Crystal; Theory; Remark; Result
a-Ni-Y (50 at.% Y, balance Ni); r2SCAN; "a learned potential made the glass; this method failed its lab check"; "total thermal conductivity at 100 K 1.72 W m-1 K-1; total thermal conductivity at 150 K 2.41 W m-1 K-1; total thermal conductivity at 200 K 3.08 W m-1 K-1; total thermal conductivity at 250 K 3.73 W m-1 K-1; total thermal conductivity at 400 K 5.68 W m-1 K-1; total thermal conductivity at 500 K 6.99 W m-1 K-1"
amorphous Al63Y37 oxide; r2SCAN+rVV10; "a learned potential made the glass; this method failed its lab check; its conductivities tend to be low"; 600 K thermal conductivity by the Allen-Feldman (AF) method 1.24 W m-1 K-1
amorphous Zr55Ta21Al17Lu7 oxide; r2SCAN+rVV10; a learned potential made the glass; "specific heat capacity in the harmonic approximation at 500 K 0.481 kJ/(kg K); specific heat capacity in the harmonic approximation at 600 K 0.498 kJ/(kg K)"
amorphous Ti71Ta29 oxide; r2SCAN with HSE06's shift; a learned potential made the glass; "theoretical Tauc bandgap Eg 4.154 eV; refractive index at 633 nm 2.312"
non-crystalline Hf₀.₅Al₀.₃₉Si₀.₁₁O₁.₈; r2SCAN+rVV10; a learned potential made the glass; "mean Z*_Al 2.96 e; mean Z*_Hf 4.70 e; mean Z*_O -2.15 e; mean Z*_Si 3.42 e"
amorphous Si56B25Ge10Li9 oxide; r2SCAN+rVV10; a learned potential made the glass; "electronic dielectric constant 2.24; zero-frequency dielectric constant 4.19"
amorphous Zr54Y46 oxynitride with 5% N; r2SCAN+rVV10; a learned potential made the glass; "specific heat capacity in the harmonic approximation at 100 K 0.182 kJ/(kg K); specific heat capacity in the harmonic approximation at 150 K 0.283 kJ/(kg K); specific heat capacity in the harmonic approximation at 200 K 0.359 kJ/(kg K); specific heat capacity in the harmonic approximation at 250 K 0.413 kJ/(kg K); specific heat capacity in the harmonic approximation at 300 K 0.451 kJ/(kg K); specific heat capacity in the harmonic approximation at 400 K 0.498 kJ/(kg K)"
amorphous Fe69P14Nb12Co5; r2SCAN; a learned potential made the glass; "material density 7.544 g/cc; mean coordination 12.48; average bond length d_avg 2.620 Å; formation energy -0.080 eV atom⁻¹"